DFT-r2SCAN gives B5Be6Ca3FO16 in P6_3/m, hexagonal a B–O nearest-neighbor distance of 1.38 Å, a Be–O nearest-neighbor distance of 1.60 Å and a Ca–F nearest-neighbor distance of 2.22 Å.